DFT results

Rb2CdO2 [Ibam] (on the lattice of Rb2ZnO2) was studied in DFT (PBEsol), where its lowest optical phonon at the zone centre (negative if imaginary) equals 45.84 cm⁻¹, its mean electronic relative permittivity equals 3.795 and its long-wavelength refractive index (mean over directions) equals 1.948.
CaIrCoSi2 [I-4m2] was studied in optPBE-vdW, where its density of states within about 0.2 eV of the Fermi level equals 0.350 states/eV per atom.